{"compound": "CsAgPaTe₄", "space_group": "P2₁/m", "method": "r²SCAN+rVV10", "avg. Bader vol. (Cs) [Å3]": 37.5, "avg. Bader vol. (Ag) [Å3]": 21.6, "avg. Bader vol. (Pa) [Å3]": 22.2, "avg. Bader vol. (Te) [Å3]": 39.0}
{"compound": "Cu₆ZnO₈", "space_group": "Fm3̄m", "method": "r²SCAN", "avg. Bader vol. (Cu) [Å3]": 13.6, "avg. Bader vol. (Zn) [Å3]": 8.6, "avg. Bader vol. (O) [Å3]": 11.2}
{"compound": "MnFeAlB₂", "space_group": "Amm2", "method": "r²SCAN", "avg. Bader vol. (Mn) [Å3]": 11.1, "avg. Bader vol. (Fe) [Å3]": 11.5, "avg. Bader vol. (Al) [Å3]": 6.5, "avg. Bader vol. (B) [Å3]": 8.4}
{"compound": "ordered Cs₁.₅Li₀.₅CeSe₃", "space_group": "C2/m", "method": "r²SCAN+rVV10", "avg. Bader vol. (Cs) [Å3]": 37.4, "avg. Bader vol. (Li) [Å3]": 4.6, "avg. Bader vol. (Ce) [Å3]": 19.7, "avg. Bader vol. (Se) [Å3]": 39.1}
{"compound": "Ba₆PdAg₃", "space_group": "P2₁/c", "method": "r²SCAN", "avg. Bader vol. (Ba) [Å3]": 38.4, "avg. Bader vol. (Pd) [Å3]": 43.2, "avg. Bader vol. (Ag) [Å3]": 52.0}
{"compound": "LiVO₂(IO₃)₂", "space_group": "P2₁/c", "method": "r²SCAN", "avg. Bader vol. (Li) [Å3]": 3.0, "avg. Bader vol. (V) [Å3]": 6.6, "avg. Bader vol. (I) [Å3]": 15.6, "avg. Bader vol. (O) [Å3]": 14.4}
{"compound": "BaSrAgZn", "space_group": "Amm2", "method": "r²SCAN", "avg. Bader vol. (Ba) [Å3]": 34.3, "avg. Bader vol. (Sr) [Å3]": 25.8, "avg. Bader vol. (Ag) [Å3]": 40.9, "avg. Bader vol. (Zn) [Å3]": 35.4}
{"compound": "Sc3AgGa2", "space_group": "P4/mmm", "method": "r²SCAN", "avg. Bader vol. (Sc) [Å3]": 12.2, "avg. Bader vol. (Ag) [Å3]": 26.5, "avg. Bader vol. (Ga) [Å3]": 25.8}
{"compound": "SrAg5Te4", "space_group": "Immm", "method": "r²SCAN+rVV10", "avg. Bader vol. (Ag) [Å3]": 22.9, "avg. Bader vol. (Sr) [Å3]": 19.8, "avg. Bader vol. (Te) [Å3]": 35.1}
{"compound": "C₁₄H₁₀Cl₄FeO₂S₇", "space_group": "P1̄", "method": "r²SCAN+rVV10", "avg. Bader vol. (Fe) [Å3]": 11.1, "avg. Bader vol. (H) [Å3]": 6.3, "avg. Bader vol. (C) [Å3]": 9.2, "avg. Bader vol. (O) [Å3]": 14.4, "avg. Bader vol. (S) [Å3]": 23.6, "avg. Bader vol. (Cl) [Å3]": 33.2}
{"compound": "Ca₂Sn₃O₈", "space_group": "P6₃mc", "method": "r²SCAN", "avg. Bader vol. (Ca) [Å3]": 12.8, "avg. Bader vol. (Sn) [Å3]": 10.5, "avg. Bader vol. (O) [Å3]": 15.9}
{"compound": "AcZnAsO", "space_group": "P4/nmm", "method": "r²SCAN", "avg. Bader vol. (Ac) [Å3]": 23.1, "avg. Bader vol. (Zn) [Å3]": 14.7, "avg. Bader vol. (As) [Å3]": 29.6, "avg. Bader vol. (O) [Å3]": 14.2}
{"compound": "Sr2Rh3Ga", "space_group": "R-3m", "method": "r²SCAN", "avg. Bader vol. (Sr) [Å3]": 16.8, "avg. Bader vol. (Rh) [Å3]": 21.6, "avg. Bader vol. (Ga) [Å3]": 16.2}
{"compound": "Ta₂Ru₃Ga", "space_group": "P4/mmm", "method": "r²SCAN", "avg. Bader vol. (Ta) [Å3]": 12.9, "avg. Bader vol. (Ru) [Å3]": 17.4, "avg. Bader vol. (Ga) [Å3]": 11.9}
{"compound": "La₃AgO₆", "space_group": "P2/m", "method": "r²SCAN", "avg. Bader vol. (Ag) [Å3]": 16.5, "avg. Bader vol. (La) [Å3]": 18.3, "avg. Bader vol. (O) [Å3]": 13.9}
{"compound": "BaRh₅Sb₃", "space_group": "Cmcm", "method": "r²SCAN", "avg. Bader vol. (Ba) [Å3]": 26.6, "avg. Bader vol. (Rh) [Å3]": 19.0, "avg. Bader vol. (Sb) [Å3]": 20.9}
{"compound": "Hf₂Zn₂In", "space_group": "Cmmm", "method": "r²SCAN", "avg. Bader vol. (Hf) [Å3]": 16.9, "avg. Bader vol. (Zn) [Å3]": 17.0, "avg. Bader vol. (In) [Å3]": 23.9}
{"compound": "GdNi₂Sn₂", "space_group": "P4/nmm", "method": "r²SCAN", "avg. Bader vol. (Gd) [Å3]": 18.7, "avg. Bader vol. (Ni) [Å3]": 16.5, "avg. Bader vol. (Sn) [Å3]": 22.3}
{"compound": "TlScW2O8", "space_group": "C2/c", "method": "r²SCAN", "avg. Bader vol. (Tl) [Å3]": 23.6, "avg. Bader vol. (Sc) [Å3]": 8.8, "avg. Bader vol. (W) [Å3]": 9.0, "avg. Bader vol. (O) [Å3]": 12.7}
{"compound": "Sc₃PdPt₂", "space_group": "P3̄m1", "method": "r²SCAN", "avg. Bader vol. (Sc) [Å3]": 10.3, "avg. Bader vol. (Pd) [Å3]": 22.4, "avg. Bader vol. (Pt) [Å3]": 26.6}
{"compound": "Ba2AuAs", "space_group": "Fm-3m", "method": "r²SCAN+rVV10", "avg. Bader vol. (Ba) [Å3]": 26.6, "avg. Bader vol. (Au) [Å3]": 33.6, "avg. Bader vol. (As) [Å3]": 37.2}
{"compound": "ordered Mg₀.₅Zn₀.₅Cu₂Ga", "space_group": "P4/mmm", "method": "r²SCAN", "avg. Bader vol. (Mg) [Å3]": 5.3, "avg. Bader vol. (Cu) [Å3]": 14.5, "avg. Bader vol. (Zn) [Å3]": 12.0, "avg. Bader vol. (Ga) [Å3]": 15.4}
{"compound": "La7Zr", "space_group": "Fm-3m", "method": "r²SCAN", "avg. Bader vol. (La) [Å3]": 33.7, "avg. Bader vol. (Zr) [Å3]": 41.6}
{"compound": "Pd₃AuB", "space_group": "Pm3̄m", "method": "r²SCAN", "avg. Bader vol. (Pd) [Å3]": 15.4, "avg. Bader vol. (Au) [Å3]": 19.6, "avg. Bader vol. (B) [Å3]": 6.3}
{"compound": "Y₂IrCu₂", "space_group": "C2/c", "method": "r²SCAN", "avg. Bader vol. (Y) [Å3]": 15.8, "avg. Bader vol. (Ir) [Å3]": 28.4, "avg. Bader vol. (Cu) [Å3]": 18.0}
{"compound": "BaSrPdO₃", "space_group": "Imm2", "method": "r²SCAN", "avg. Bader vol. (Ba) [Å3]": 22.4, "avg. Bader vol. (Sr) [Å3]": 17.1, "avg. Bader vol. (Pd) [Å3]": 16.9, "avg. Bader vol. (O) [Å3]": 13.8}
{"compound": "Nd₂(CO₃)₃", "space_group": "I2₁3", "method": "r²SCAN", "avg. Bader vol. (Nd) [Å3]": 16.4, "avg. Bader vol. (C) [Å3]": 3.3, "avg. Bader vol. (O) [Å3]": 15.7}
{"compound": "Pt₁₅ZnSn₄", "space_group": "P4/mmm", "method": "r²SCAN", "avg. Bader vol. (Pt) [Å3]": 17.1, "avg. Bader vol. (Zn) [Å3]": 9.9, "avg. Bader vol. (Sn) [Å3]": 13.4}
{"compound": "SrHf4S8", "space_group": "R-3m", "method": "r²SCAN", "avg. Bader vol. (Sr) [Å3]": 20.0, "avg. Bader vol. (Hf) [Å3]": 12.5, "avg. Bader vol. (S) [Å3]": 30.4}
{"compound": "LaMn₂Al₉", "space_group": "P6/mmm", "method": "r²SCAN", "avg. Bader vol. (La) [Å3]": 25.5, "avg. Bader vol. (Mn) [Å3]": 33.0, "avg. Bader vol. (Al) [Å3]": 13.7}
{"compound": "KAg2ZnF5", "space_group": "Immm", "method": "r²SCAN", "avg. Bader vol. (K) [Å3]": 18.9, "avg. Bader vol. (Ag) [Å3]": 20.0, "avg. Bader vol. (Zn) [Å3]": 8.0, "avg. Bader vol. (F) [Å3]": 13.1}
{"compound": "Mg3IrIn3", "space_group": "P63/mmc", "method": "r²SCAN", "avg. Bader vol. (Mg) [Å3]": 6.6, "avg. Bader vol. (Ir) [Å3]": 40.5, "avg. Bader vol. (In) [Å3]": 28.2}